single F-for-O substitution in an amorphous InGaZnO$_{4}$ model obtained by cooling at 3 K ps⁻¹, at an O site originally bonded to Ga at 1.89 Å, Ga at 1.89 Å, Ga at 1.92 Å
functional: DD-PBE0
remark: a learned potential made the glass; not checked against measurements; one site in one model; one of its charges may have a lower form; includes a lasting rearrangement of the glass
E$_{CBM}$ - E(+/-): -0.40 eV